DFT results

[r²SCAN+rVV10] Cs2ClF (R-3m, no. 166): volume = 32.8 Å³/atom
[r2SCAN meta-GGA] KTl(HF2)2 (I422, no. 97): distance to the next valence band = 2.31 eV